BaNiSi(001) slab [#64], 7.5 Å thin film by r2SCAN+rVV10 => workfunction 4.03 eV
Pb2STe [R3m], (11-20) surface, 10.6 Å film by DFT (LDA) => surface energy per unit area 0.40 J/m2